First-principles data

β-Ga2O3, Ca_Ga-H_i associate, charge +1, spin 1/2, on the Ga site with 6 O at a mean 2.00 Å, about C1 symmetry, nucleus: Ca with 6 O at 2.14 to 2.31 Å, part of the defect, 2.31 Å from the atom with the most spin | r2SCAN on HSE06 geometries (remark: the isotropic part lacks core polarization) | isotropic ⁴³Ca hyperfine coupling a 2.74 MHz | anisotropic ⁴³Ca hyperfine constant b (A∥ = a + 2b) -0.37 MHz
a free-standing (-111) film of 6 cation layers cut from monoclinic (P21/c) ZrO2, bare, doped with 2 Gd for Zr and 1 O vacancy per 44 Å² cell, dopants in the second cation layer | r2SCAN+rVV10 (remark: not checked against measurements; includes a move of the O vacancy to the surface) | mean change on doping in the bond vectors of cation layer 1, counted from the face near the dopants 0.81 Å | mean change on doping in the bond vectors of cation layer 2, counted from the face near the dopants 0.50 Å | mean change on doping in the bond vectors of cation layer 3, counted from the face near the dopants 0.25 Å | mean change on doping in the bond vectors of cation layer 4, counted from the face near the dopants 0.13 Å | mean change on doping in the bond vectors of cation layer 5, counted from the face near the dopants 0.07 Å | mean change on doping in the bond vectors of cation layer 6, counted from the face near the dopants 0.05 Å
gas-phase abstraction reaction of Nb(CH3O)5 with NH2 to give Nb(CH3O)4(HCHO) and NH3 | ωB97M-V//ωB97X-D3(BJ) (remark: this method missed its lab check on activation energies) | activation enthalpy ΔH‡ at 298 K for the doublet pathway from isolated reactants -20.9 kJ/mol
hydroxylated α-Al2O3(0001), with 15.3 bridging OH per nm², band of the O-H stretch of weakly hydrogen-bonded OH bonded to two Al (one mode per cell) at the reacting site after the step O-SiMe3* + TiCl4 → O-TiCl3* + SiMe3Cl (earlier: SiMe3(NMe2) binds at O-H and loses NMe2 as HNMe2), 1.4 nm² cell | rev-vdW-DF2 (remark: such values missed their lab check in r2SCAN+rVV10; the product may have lower forms) | harmonic vibrational frequency 3521 cm-1